DFT results

With LDA, we obtain for Ba2AgAs (space group Fm-3m) (remark: doubtful: it includes the strain energy of another functional's geometry) an energy of formation of -0.70 eV/atom.

Calculations on KAuSe2 (space group P4/mbm) (-2% biaxial strain in the (100) plane) with PBEsol yield a lowest optical phonon at the zone centre (negative if imaginary) of 21.87 cm⁻¹.

Calculations on InTi₂N (space group R3m, #160) with PBEsol yield a phonon-limited resistivity at 300 K of 32.5 μΩ cm.

With PET-OMat-S (machine-learned potential), we obtain for InMgP (space group P3m1, #156) a bulk modulus of 38 GPa.